Simulation summary

yttrium rhodium phosphide (YRh3P) in I4mm, No. 107, (1 0 0) facet, 3.9 Å thick film by r²SCAN => specific surface energy 1.74 J m⁻²